Calculated properties

compound	symmetry	system	method	remark	result
interstitially incorporated Be in amorphous SiO2	-	charge +2, mean over cells' lowest sites	DFT (r2SCAN)	this method missed its lab check; a learned potential made the glass	distance from Be to its nearest neighbor 1.59 Å
an extra Be atom in amorphous Si3N4	-	charge 0, mean over cells' lowest sites	DFT (r2SCAN)	this method missed its lab check; a learned potential made the glass; the guest binds to a flaw of the glass in some cells	distance from Be to its nearest neighbor 1.61 Å
an extra Be atom in amorphous InGaZnO4	-	charge +2, mean over cells' lowest sites	DFT (r2SCAN)	this method missed its lab check; a learned potential made the glass	distance from Be to its nearest neighbor 1.63 Å
GaAs	F-43m	Be_Ga substitutional defect at a 90° Shockley partial with Ga core, Burgers vector 1/6⟨112⟩, line along ⟨110⟩, glide plane (111), core structure: glide set, with the double-period reconstruction, one defect per 16.0 Å of line	DFT (r2SCAN)	-	nearest-neighbor distance of Be at the dislocation core, charge state +1 2.19 Å; Löwdin charge on Be at the dislocation core in charge state +1 1.34 e; distance of the lowest-energy site from the dislocation core centre, charge state +1 3.5 Å; ΔV/V (Voronoi) of its most favorable site in the clean core (q = +1) 3.8 %
InP	F-43m	Be_In substitutional defect at a 90° Shockley partial with In core, Burgers vector 1/6⟨112⟩, line along ⟨110⟩, glide plane (111), core structure: glide set, with the double-period reconstruction, one defect per 16.7 Å of line	DFT (r2SCAN)	-	nearest-neighbor distance of Be at the dislocation core, charge state +1 2.13 Å; Löwdin charge on Be at the dislocation core in charge state +1 1.36 e; distance of the lowest-energy site from the dislocation core centre, charge state +1 3.7 Å; ΔV/V (Voronoi) of its most favorable site in the clean core (q = +1) 8.8 %